When the band of the Si-O stretch of OH bonded to Si (mixed with the bend of OH bonded to Si; motion of the slab's own bonds; 5 modes per cell) at the reacting site before the step O-H* + BCl3 → O-BCl2* + HCl on α-cristobalite SiO2(101) with 4.9 single silanols per nm² (1.6 nm² cell) is calculated with PBEsol (remark: such values missed their lab check in r2SCAN+rVV10), the harmonic wavenumber (intensity-weighted mean) is 905 cm-1.